Calculated properties

Within DFT (r2SCAN), Ag4HgSi2S7 [#9] is found to have a ΔE_hull of 3 meV/atom, a cohesive energy per atom of 3.44 eV atom⁻¹, a theoretical density of 4.96 g/cm³ and a formation energy with SOC of -0.442 eV atom⁻¹. Within DFT (r2SCAN), a random alloy of Zr0.5Nb0.5C [#225] is found to have a mixing energy of -8.2 meV/atom, an interaction parameter Ω of -0.065 eV per shared site, a theoretical density of 7.14 g/cm³ and a V/V_Vegard − 1 of -0.4 %. Within DFT (r2SCAN), the N–H complex (N(O)–H(i)) in monoclinic hafnia [#14] (remark: the host may rearrange around N_O–H_i(+5); N_O–H_i(+5) may not be converged) is found to have a binding energy (> 0 is attractive) for (N(O)-H(i))^{•••••} formed from N(O)^{••••} + H(i)^{•} of -0.55 eV. RuOCl2 [#71] was studied in r2SCAN+rVV10, where its monolayer thickness t (top to bottom atomic plane) equals 3.25 Å, its bulk interlayer spacing equals 5.62 Å and its closest interlayer contact distance equals 3.50 Å. Interstitial Se in Ra2SrSe3 [P-3m1] was studied in r2SCAN+rVV10 with HSE06 band edges (remark: further charges may be stable), where its (2+/0) transition level above the valence band equals 0.55 eV, its (2+/0) transition level below the conduction band equals 2.41 eV, its (0/2-) transition level above the valence band equals 2.60 eV and its (0/2-) transition level below the conduction band equals 0.36 eV. Within DFT (r2SCAN), Ag3CrF7 [#8] is found to have a local magnetic moment on Cr of 2.15 Bohr magnetons. Within PBE0, the N–H complex (N(O)–H(i)) in cubic scandia [#206] is found to have a (3+/0) transition level above the valence band of 1.73 eV and a (0/2-) transition level above the valence band of 5.05 eV. The (1 0 0) facet of cubic Laves phase ZrZn2 (terminated by half a layer of Zn, with Zr beneath) was studied in DFT (r2SCAN), where its specific surface energy equals 1.82 J/m². Within DFT (r2SCAN), the (1 1 0) facet of CaMg3SiN4 [#88] (Ca-terminated, with Ca and N beneath, from the bulk band edges) is found to have a conduction band minimum below the vacuum level of 0.47 eV. A vacancy of As next to a vacancy of Ga in zinc-blende GaAs [F-43m] was studied in DFT (r2SCAN), where its metastable (0/-) acceptor level above the valence band equals 0.68 eV and its metastable (-/2-) double acceptor level above the valence band equals 0.33 eV. Al on B's site next to B on N's site in h-BN [P63/mmc] was studied in hybrid DFT (HSE06) (remark: B_N(+1) may not be converged), where its binding energy (> 0 is attractive) for (Al(B)-B(N))^{••} formed from Al(B)^{×} + B(N)^{•} + h⁺ equals 2.63 eV and its binding energy (> 0 is attractive) for (Al(B)-B(N))^{•} formed from Al(B)^{×} + B(N)^{•} equals 1.75 eV. The (1 0 1) facet of palladium(II) oxychloride [#141] (Cl-terminated, with Pd beneath and, on the other side, Cl-terminated, with O beneath) was studied in DFT (r2SCAN), where its surface energy γ̄ (mean of top and bottom surfaces) equals 0.59 J/m², its position of filled surface states above the valence band edge equals 0.33 eV and its directionally averaged mean tensile surface stress f equals 0.3 N/m. Within DFT (r2SCAN), the (1 0 1) facet of LaPdGa [#62] (La-terminated, with Pd, La and Ga beneath) is found to have a workfunction of 2.59 eV. Within r2SCAN+rVV10, the (10-1) surface of C13H11CdCl2NO5 [P21] (ending in H over H (out of HCl), CN, H (out of C2H), C2H2 (out of C2H3), 3 C, H, H (out of C2H3), 2 C (out of C2H), Cl (out of HCl) and Cl) is found to have a lowest empty surface level below the bottom of the conduction band of 1.03 eV and an azimuthally averaged tensile surface stress of 0.0 N/m. The (10-10) facet of K3Ta3O6(BO3)2 [#189] (terminated by half a layer of O, with K beneath, from the bulk band edges) was studied in hybrid DFT (HSE06), where its ionization energy equals 8.04 eV. Within r2SCAN+rVV10, Ta2RhS6 [C2/m] is found to have a first-neighbor distance r(Rh–S) of 2.32 Å and a first-neighbor distance r(Ta–S) of 2.47 Å. Within DFT (r2SCAN), the (0 0 1) facet of ThIr2Si2 [#129] (Si-terminated, with 2 Ir beneath) is found to have a workfunction of 4.79 eV. The (1 0 0) facet of Mg2CdSeS2 [#36] (CdSe-terminated, with MgS beneath, from the bulk band edges) was studied in hybrid DFT (HSE06), where its ionization energy equals 7.15 eV. W on Ta's site in SnTa2O6 [C2/c] was studied in hybrid DFT (HSE06), where its (+/0) donor level above the valence band equals 1.79 eV, its (+/0) donor level below the conduction band equals 1.24 eV, its (0/-) acceptor level above the valence band equals 2.17 eV and its (0/-) acceptor level below the conduction band equals 0.86 eV. The (1 1 4) facet of Ba3Zn4Ge4 [#71] (Ge-terminated, with Ge and BaZn beneath) was studied in DFT (r2SCAN), where its specific surface energy equals 0.69 J/m². Within RPA+ on HSE06's orbitals, O vacancy diffusion in anatase titanium dioxide (q = +2) (remark: It builds on HSE06, in which r2SCAN's saddle lies below its minimum, so those structures may not suit this method either; not checked against measurements) is found to have an energy barrier of the shortest elementary jump (2.46 Å) of 0.04 eV. Within DFT (r2SCAN), the (1 0 1) facet of MnPd5S [#123] (terminated by half a layer of Pd, with Pd and Pd beneath) is found to have an azimuthally averaged tensile surface stress of 0.7 N/m. The (1 1 0) facet of SmTl3 [#221] (terminated by half a layer of Tl, with SmTl beneath) was studied in DFT (r2SCAN), where its specific surface energy equals 0.72 J/m². Within r2SCAN with HSE06 band edges, an interstitial H atom in andalusite (Al2SiO5) is found to have a (+/-) transition level above the valence band of 4.47 eV and a (+/-) transition level below the conduction band of 2.36 eV.